Calculated properties

Task: estimate the r2SCAN-D4/SMD//B3LYP-D4 with no outer waters result for the conversion of [RuF3(OH)(H2O)2] to [RuF4(H2O)2] in water with uptake of HF and release of H2O (remark: not checked against measurements, and ωB97M-V/SMD's mean absolute error on binding constants is 8.1 log units).
Answer: log K at 25 °C 1.3